Calculated properties

crystal & symmetry & method & plasma frequency [eV] & rms Fermi velocity [×10⁵ m/s] & resistivity times mean free path [×10⁻¹⁶ Ω m²] & lowest plasma frequency [eV] & highest plasma frequency [eV] & resistivity times mean free path along best axis [×10⁻¹⁶ Ω m²] \\
\hline
Ca-Ni-In compound Ca₃Ni₃In & No. 63 & r2SCAN & 3.17 & 3.97 & 20.7 & 2.47 & 3.96 & 14.7 \\
La-Ni compound La₂Ni₃ & No. 64 & r2SCAN & 2.86 & 2.62 & 16.8 & 2.71 & 3.01 & 15.9 \\
Sr-Pt-Sn compound Sr₃PtSn₃ & No. 12 & r2SCAN & 2.71 & 5.15 & 36.6 & 1.80 & 3.64 & 21.1 \\
calcium tantalum niobium nitride Ca₃TaNb₂N₆ & No. 12 & r2SCAN & 4.66 & 5.14 & 12.2 & 3.41 & 5.20 & 9.75 \\
Sr2Zn3Si & Fmmm & r2SCAN & 3.07 & 4.89 & 28.3 & 1.66 & 3.58 & 20.9 \\
Cu-Au-Al compound CuAu₃Al & No. 12 & r2SCAN & 6.99 & 10.2 & 10.7 & 6.54 & 7.56 & 9.74 \\
LaSnTe & I4/mmm & r²SCAN+rVV10 & 4.28 & 6.23 & 21.1 & 1.59 & 5.12 & 15.4 \\
Zr-Pd-Ag compound Zr₃Pd₁₂Ag & No. 123 & r2SCAN & 3.59 & 5.55 & 23.1 & 2.52 & 4.02 & 18.8 \\
Ba-La-Rh compound BaLa₂Rh & No. 166 & r2SCAN & 2.18 & 3.14 & 34.5 & 1.73 & 2.37 & 30.0 \\
YFeAl2 & Cmcm & r2SCAN & 3.43 & 3.89 & 18.1 & 3.01 & 4.01 & 14.1 \\
Ca-Rh-Pd-Sn compound CaRhPdSn₂ & No. 129 & r2SCAN & 4.33 & 6.77 & 18.9 & 3.32 & 4.76 & 15.4 \\
La-Au-Sn compound La₆Au₅Sn & No. 65 & r2SCAN & 3.15 & 3.83 & 20.8 & 3.09 & 3.19 & 19.9 \\
Pd-Cu-Al compound Pd₂Cu₅Al & No. 55 & r2SCAN & 5.25 & 7.37 & 14.5 & 4.85 & 5.62 & 12.8 \\
niobium gallium antimonide Nb₄GaSb₂ & No. 140 & r2SCAN & 2.40 & 3.55 & 34.4 & 1.61 & 3.47 & 18.4 \\
LaRu₂SbN & No. 63 & r2SCAN & 3.10 & 4.48 & 24.3 & 2.61 & 3.59 & 19.1 \\
Cu-Ga-Sn compound Cu₆GaSn & No. 25 & r2SCAN & 7.73 & 10.3 & 8.75 & 7.35 & 8.29 & 7.90 \\